DFT results

When antifluorite rubidium oxide is calculated with SCAN+rVV10, the theoretical band gap is 1.8 eV.
We ran r2SCAN+SOC on tungsten nitride (W3N) in No. 182 and found that its formation energy is 0.0 eV/atom.
When gallium carbide (Ga4C3) in No. 166 (-1.6% equibiaxial strain in (0001)) is calculated with r2SCAN meta-GGA, the energy relative to the unstrained cell is 8.653 meV/atom and the mean in-plane stress, positive in tension is -7.255 GPa.
When ordered Sc0.5In0.5N in No. 51 is calculated with DFT-LDA, the theoretical smallest direct gap is 1.077 eV.
When NaLiH4O2BrI in Pm (at 2 GPa) is calculated with DFT-LDA, the static dielectric constant is 8.
We ran PET-OMat-S (machine-learned potential) on Zn3S2Te in No. 119 and found that its lowest optical phonon at the zone centre (negative if imaginary) is 55.43 cm⁻¹.
When lithium copper indium telluride (LiCuIn2Te4) in No. 121 is calculated with r2SCAN meta-GGA, the lowest optical phonon at the zone centre (negative if imaginary) is 47.11 cm⁻¹.
We ran BEEF-vdW on Ag2CuCoPb4N2 in No. 139 and found that its density of states within about 0.2 eV of the Fermi level is 0.528 states/eV per atom.
When hafnium tantalum vanadium carbide (Hf2Ta3VC4) in No. 5 is calculated with r2SCAN meta-GGA, the volume is 13 Å³/atom.
We ran DFT (PBEsol) on RbLiSnCl6 in P312 (+1.6% biaxial strain in the (0001) plane) and found that its energy relative to the unstrained cell is 1.222 meV/atom and its mean in-plane stress, positive in tension is 0.407 GPa.
We ran DFT (PBEsol) on ordered Zr0.5Ti0.5Si in No. 26 and found that its formation energy is -0.9 eV/atom.
When Zn6Se2TeS3 in No. 1 is calculated with r2SCAN meta-GGA, the static dielectric constant is 9.
When MgZn3Zr4Rh4 in I4mm (-1.6% uniaxial strain along [001]) is calculated with r2SCAN meta-GGA, the mean transverse strain is 0.533 %.
We ran HSE06 hybrid DFT on palladium platinum telluride (PdPt3Te4) in No. 12 and found that its formation energy is -0.3 eV/atom.
We ran DFT-LDA on BeCa3N2O in No. 123 (remark: doubtful) and found that its electron effective mass is 0.62 m_e.
We ran optB86b-vdW on hafnium tin sulfide (HfSn2S6) in No. 148 (under 1.5 GPa pressure) and found that its theoretical band gap is 0.4 eV.